Simulation summary

When a neutral Li vacancy (12-fold site) in Li7AuN2 in Cmmm (40-atom cell, from the pure elements) is calculated with optB86b-vdW (remark: doubtful: it includes the strain energy of another functional's geometry), the defect formation enthalpy ΔHf is 2.80 eV.
When a neutral Se vacancy (3-fold site) in a sheet of Bi2SSe2 (vs. pure elements, 35 atoms/cell) is calculated with hybrid DFT (HSE06), the defect formation enthalpy ΔHf is 1.70 eV.
When a neutral P-on-As antisite in La6P3As2Bi in C2/m (vs. pure elements, 36 atoms/cell) is calculated with DFT (PBEsol), the defect formation enthalpy ΔHf is 0.01 eV.
We ran r2SCAN+rVV10 on a neutral W-on-Ta antisite (site 1 of 2) in V2WTa2C5 in R3m (vs. pure elements, 40 atoms/cell) (remark: doubtful: the cells may differ in a second way, such as a distortion that only some of them made, so their differences needn't come from the stated change) and found that its defect formation enthalpy ΔHf is 1.65 eV.
We ran r2SCAN+SOC on a neutral Hf vacancy (14-fold site) in Hf4CuZn3 in P4/mmm (vs. pure elements, 32 atoms/cell) (remark: doubtful: it includes the strain energy of another functional's geometry) and found that its defect formation enthalpy ΔHf is 2.01 eV.
We ran PET-OMat-S (machine-learned potential) on a neutral Al interstitial in Y4Ga3Al in Pmm2 (vs. pure elements, 32 atoms/cell) (remark: doubtful: a label or description may not fit the structure that was computed) and found that its defect formation enthalpy ΔHf is 0.69 eV.
When a neutral Ga vacancy (site 5 of 5) in InGa5Sb6 in P3m1 (36-atom cell, from the pure elements) is calculated with SevenNet-l3i5+D3(BJ) (machine-learned potential), the defect formation enthalpy ΔHf is 1.12 eV.
We ran TM on a neutral Sc vacancy in Y3ScO6 in Cmc21 (40-atom cell, from the pure elements) (remark: doubtful: it includes the strain energy of another functional's geometry) and found that its defect formation enthalpy ΔHf is 11.70 eV.
When a neutral Pd-on-Mo antisite in Mg2MoPd9 in P4/mmm (vs. pure elements, 48 atoms/cell) is calculated with DFT (r2SCAN), the defect formation enthalpy ΔHf is 0.01 eV.
When a neutral Mo vacancy in Mo2GaB in P63/mmc (32-atom cell, from the pure elements) is calculated with rev-vdW-DF2 (remark: doubtful: it includes the strain energy of another functional's geometry), the defect formation enthalpy ΔHf is 2.36 eV.
We ran r2SCAN+SOC on a neutral La interstitial in La8SiSb5 in I-4 (vs. pure elements, 28 atoms/cell) (remark: doubtful: it includes the strain energy of another functional's geometry) and found that its defect formation enthalpy ΔHf is 2.17 eV.
When a neutral Y vacancy in YRuIrSi2 in I-4m2 (vs. pure elements, 25 atoms/cell) is calculated with DFT (PBEsol), the defect formation enthalpy ΔHf is 5.08 eV.